* amorphous Ga-Zn oxide (Ga:Zn = 1:1), Ga atom (bonded to 4 O; 2.59 Å from the defect) at interstitial H (charge +1; as a hydroxyl; nearest metals Ga at 2.4 Å, Ga at 2.5 Å, Ga at 2.6 Å, Zn at 2.9 Å and Zn at 3.1 Å): r2SCAN (remark: such values missed their lab check; a learned potential made the glass; includes a lasting rearrangement of the glass) ⁷¹Ga QCC (C_Q) -14.8 MHz, ηQ 0.81
* AlHF2 adsorbed on Al-terminated Ni2Al3(10-11): optB88-vdW//rev-vdW-DF2 (remark: the same calculation in rev-vdW-DF2 missed its lab check on binding energies) harmonic Gibbs free energy of adsorption at 10 Pa and 200 °C -1.12 eV, harmonic Gibbs free energy of adsorption at 10 Pa and 300 °C -0.85 eV, harmonic Gibbs free energy of adsorption at 10 Pa and 400 °C -0.59 eV
* fluorinated m-HfO2 (001) surface, bridging F density 7.6 nm⁻², following replacement of 1.9 O nm⁻² at 2 F per O, removal of one surface atom as HfF4(g), lateral cell area of 1.05 nm²: r²SCAN+rVV10 (remark: not checked against measurements; a rebuilt layer, which a real surface needn't reach; an upper bound; the starting surface has a lower form) ΔE_removal at the most favorable site found, with any ligands drawn from the surface 5.33 eV
* cleavage of MoBr4* into MoBr3* + Br* on a tetragonal MoSi2(112) slab terminated by Si and pre-covered by 4.0 N(CH3)2 per nm², simulation cell of 1.24 nm² in the surface plane: optB88-vdW//rev-vdW-DF2 (remark: the same calculation in rev-vdW-DF2 missed its lab check on clean surfaces' barriers; an adsorbed state may be short-lived; the surface itself rearranges; the layer rearranges into a higher form than its reference, and a lower one may exist; the path may rise further; only an estimate, as no saddle converged) forward barrier Ea,fwd, referenced to the adsorbed reactant 1.20 eV
* iron (Im-3m), vacancy-trapped chlorine, FM, Cl coordinated by 14 Fe: PBEsol on rescaled RPBE geometries (remark: not checked against measurements; the small cell strains the interstitial, raising its energy) binding energy Eb between the vacancy and the Cl interstitial (zero-point vibrations omitted, positive if binding is favourable) 4.75 eV, ZPE-corrected binding energy Eb between interstitial Cl and the vacancy (RPBE ZPE, positive when binding is favourable) 4.81 eV
* diffusion of the interstitial O in bulk θ-CuAl2: r²SCAN+rVV10 (remark: the same calculation in r2SCAN missed its lab check) energy barrier for migration 1.38 eV
* α-alumina, oxygen-site nitrogen, M_tot = 1 μ_B at q = +4, M_tot = 0 μ_B at q = +3: DD-r²SCAN (remark: it has rearranged away from the named sites; the same atoms are lower as another defect; an unsure charge correction; such values missed their lab check) lattice relaxation energy in charge state +4, starting from the relaxed structure of charge state +3 1.90 eV, dimensionless Huang–Rhys coupling constant S for the defect relaxing in charge state +4 from its charge +3 geometry 29, 1D effective phonon energy ħΩ, charge +4, +4/+3 CCD 60 meV, lattice relaxation energy in charge state +3, starting from the relaxed structure of charge state +4 2.01 eV, dimensionless Huang–Rhys coupling constant S for the defect relaxing in charge state +3 from its charge +4 geometry 30, 1D effective phonon energy ħΩ, charge +3, +4/+3 CCD 61 meV
* tantalum disilicide (P6222), freestanding 0.78-nm-thick (10-10)-oriented thin film, 11-atomic-layer slab with two Si-terminated surfaces, each cleaved 0.66 Å above the underlying Si layer: PBEsol on rescaled r²SCAN geometries DOS at EF 0.430 states/(eV atom)
* rock-salt lead sulfide, sulfur-site germanium: DD-RSH-CAM (remark: a lower state may be missing; a further charge may be stable; this method missed its lab check) q_min (lowest stable charge state) -2 e
* single Ni adatom on the W(211) surface: transition-state theory on PBEsol (remark: the same calculation in r2SCAN+rVV10 missed its lab check on barriers; the search for paths was incomplete) jump rate per path along the easiest diffusion direction at 25 °C 11000 s⁻¹, jump rate per path along the easiest diffusion direction at 100 °C 540000 s⁻¹, jump rate per path along the easiest diffusion direction at 250 °C 4.7e+07 s⁻¹, jump rate per path along the easiest diffusion direction at 400 °C 5.6e+08 s⁻¹
* bare Au(111) substrate, ordered monolayer of the phosphonic acid C11H25O4P (R-PO(OH)2 → RPO3H* + ½ H2, R = 11-hydroxyundecyl), 3.92 molecules per square nanometre, with 2 in the computational cell: BEEF-vdW on rev-vdW-DF2 geometries (remark: not checked against measurements; without the herringbone reconstruction) reaction energy per molecule relative to the uncoated surface and gas-phase molecules (negative = favorable) -0.70 eV, substrate work function before coating 5.39 eV
* indium zinc oxide (amorphous, 2 In per 1 Zn), In atom (neighbours O at 2.08, 2.14, 2.14, 2.19, 2.26 and 2.33 Å; nearest metal Zn at 3.04 Å; 3.87 Å from the defect) at an O vacancy with one H 3.1 Å away (charge 0; as H on metal; the missing O was bonded to 3 In and 1 Zn; the metals nearest to the vacant site are In at 1.8 Å, In at 2.2 Å, In at 2.2 Å, In at 3.4 Å and In at 3.5 Å): r2SCAN (remark: a learned potential made the glass; the structure isn't a minimum in HSE06; this form is never the stable one in HSE06) s-projected atomic spin population (PAW sphere) -0.001 electrons, np↑ − np↓ within the atomic PAW sphere -0.001 electrons, local d spin magnetization in the PAW sphere 0.000 electrons